Computed values

MACE-MPA-0 (machine-learned potential) predicts that the (10-10) surface of CoAg (space group P-3m1) (7.0 Å film) has a surface energy of 0.94 J/m2.
PBEsol+DMFT gives the (010) facet of Mn<sub>2</sub>ZrWO<sub>8</sub> (space group Cmmm, orthorhombic) (10.5 Å thick) (remark: not the ground state) a largest lasting moment of a d shell in the paramagnet of 3.916 μB and a largest instantaneous moment of a d shell of 3.993 μB.
HSE06 predicts that a Cu substitutional on Mg (CuMg) in Mg<sub>2</sub>Hf<sub>2</sub>Ti (space group I4/mmm, tetragonal) (1-in-10 replacement) has a density of states within about 0.4 eV of the Fermi level of 0.618 states/eV per atom.
vdW-DF2 predicts that an In substitutional on Cr (InCr) in Z phase (NbCrN) (1-in-8 replacement) has a density of states within about 0.4 eV of the Fermi level of 0.472 states/eV per atom.
HSE12s+SOC predicts that the (100) facet of BaScAu (space group P4/nmm, tetragonal) (7.2 Å thick) has a density of states within about 0.2 eV of the Fermi level of 0.966 states/eV per atom.
HSEsol gives the (010) facet of PbHfO<sub>3</sub> (lead hafnate) (space group P2<sub>1</sub>/m, monoclinic) (8.6 Å thick) an ionization energy of 5.95 eV.
r2SCAN predicts that a neutral Ge monovacancy (VGe) (next to 1 C) in Ge<sub>3</sub>Si<sub>8</sub>C (space group Cm, monoclinic) (periodic cell with 36 atoms) (remark: doubtful: the result may have an error that comes from the set-up or the analysis) has a mean outward shift of the defect site's first shell of neighbours of 0.435 Å.
LDA predicts that a thin (001)-oriented layer of InSe (indium monoselenide) (approximately 9 Å thick) (remark: doubtful) has a work function of 4.57 eV.
r2SCAN gives the (010) facet of In<sub>6</sub>Ga<sub>2</sub>Bi (space group C2/m, monoclinic) (4.7 Å thick) (remark: doubtful) a density of states within about 0.2 eV of the Fermi level of 0.332 states/eV per atom.
v2-sregTM gives Ta2Nb2Mn (space group I4/mmm) a density of states within about 0.4 eV of the Fermi level of 0.879 states/eV per atom.
rSCAN gives a neutral Hf monovacancy (VHf) in HfCoAl<sub>5</sub> (space group P4/mmm, tetragonal) (28-atom cell, chemical potentials of the pure elements) (remark: doubtful: it includes the strain energy of another functional's geometry) a defect formation energy of 1.72 eV.
r2SCAN predicts that the (110) facet of Sc<sub>4</sub>Pd<sub>5</sub>Ag (space group P4/mmm, tetragonal) (4.7 Å thick) has a mean distance to the nearest neighbour of 2.645 Å, a distance between the film's outermost nuclei of 2.860 Å and a shortest distance between two atoms of 2.589 Å.
PBEsol predicts that Mn substituting for Fe in FeCo3Ga2 (space group P4/mmm) (1 in 4) has a lattice constant a of 2.844 Å, a lattice constant c of 8.417 Å, a mean distance from the doped site to its 8 nearest neighbours of 2.436 Å and a change in volume per atom of 0.070 %.
MACE-MPA-0 (machine-learned potential) predicts that the (10-10) facet of Zr<sub>2</sub>Ta<sub>3</sub>Ir (space group P6<sub>3</sub>/mmc, hexagonal) (14.3 Å thick) has a surface energy of 1.92 J/m2.
HSE06 predicts that a neutral Sn-on-In antisite defect (SnIn) (next to 1 In, 6 Ni and 2 Sn) in Ni<sub>2</sub>InSn (space group Pmm2, orthorhombic) (periodic cell with 24 atoms) has a density of states within about 0.4 eV of the Fermi level of 0.346 states/eV per atom.
r2SCAN predicts that a (101) film of Sr3Co2O4Cl2 (about 8 Å thick, with Fe for the outermost Co) has a calculated band gap of 0.00 eV.
HSE06 predicts that BaSrPt<sub>2</sub>Te<sub>2</sub> (space group Imm2, orthorhombic) has a calculated band gap of 0.00 eV.
HSE06 predicts that the (100) facet of MnGaGe (space group I4/mmm, tetragonal) (7.8 Å thick) has a net moment of 1.33 μB/atom.
r2SCAN predicts that a Cd substitutional on Cu (CdCu) in Ag<sub>3</sub>CuF<sub>8</sub> (space group R-3m, rhombohedral) (1-in-4 replacement) has a substitution energy of -1.18 eV.
HSE06 predicts that Zr<sub>3</sub>Pd<sub>2</sub>Pt<sub>2</sub>As<sub>4</sub> (space group Fmm2, orthorhombic) has a volume of 20.3 Å³/atom.
HSE06+D3(BJ) gives an ultrathin sheet of HfZrS<sub>2</sub>Se<sub>2</sub> (space group C2/m, monoclinic) (2-layer slab) (remark: doubtful: the result may have an error that comes from the set-up or the analysis) a mean electron mass of 0.44 m_e.
PBEsol gives the (100) facet of Mo<sub>3</sub>Al<sub>8</sub> (space group C2/m, monoclinic) (9.0 Å thick) a work function of 4.15 eV.
HSE06 predicts that a Bi substitutional on Ta (BiTa) (site 4 of 4) in a sheet of Ta<sub>4</sub>WSe<sub>10</sub> (1-in-8 replacement) has a density of states within about 0.4 eV of the Fermi level of 0.275 states/eV per atom.
optB88-vdW gives NbW3Si8 (space group P4/mmm) a density of states within about 0.4 eV of the Fermi level of 0.206 states/eV per atom.
HSE06 predicts that Sr<sub>2</sub>ZnO<sub>3</sub> (space group Immm, orthorhombic) has a calculated widest gap near the Fermi level of 2.409 eV and a calculated gap between filled and empty levels of 2.409 eV.
SOGGA gives the (010) facet of Nb<sub>4</sub>Ni (space group Fmmm, orthorhombic) (8.6 Å thick) (remark: doubtful: it includes the strain energy of another functional's geometry) a surface energy of 2.51 J/m2.
PBEsol predicts that MnPd<sub>4</sub>Cu<sub>2</sub>Ni<sub>2</sub> (space group Imm2, orthorhombic) has a net moment of 0.58 μB/atom.
HSE06 gives the (010) facet of ScIn<sub>2</sub>N<sub>3</sub> (space group Immm, orthorhombic) (11.6 Å thick) a surface energy of 0.95 J/m2.
PET-OMat-S (machine-learned potential) gives a Ni substitutional on Fe (NiFe) in B2 iron monosilicide (1-in-16 replacement) a substitution energy of 0.81 eV.
r2SCAN+D3(BJ) predicts that a neutral Ti monovacancy (VTi) in TiTa<sub>2</sub>Nb<sub>3</sub>C<sub>3</sub> (space group R3, rhombohedral) (36-atom cell, chemical potentials of the pure elements) has a defect formation energy of 5.66 eV.
MACE-MPA-0 (machine-learned potential) gives Ti<sub>3</sub>Fe (space group Pm-3n, cubic) a Poisson's ratio (Hill average) of 0.401, a longitudinal speed of sound in a polycrystal of 5.495 km/s, a transverse speed of sound in a polycrystal of 2.233 km/s and an elastic Debye temperature of 305.4 K.
r2SCAN+rVV10 gives the (001) facet of CoGa<sub>2</sub> (space group Cmcm, orthorhombic) (12.1 Å thick) a density of states within about 0.2 eV of the Fermi level of 0.507 states/eV per atom.